DFT results

According to r2SCAN, Cs4(O2)6Br (Im-3) has a μ_0M_s of 0.090 T.
At the r²SCAN+U level, Rb2NpCl4F2 (C2/m, #12) shows a μ_0M_s of 0.14 T.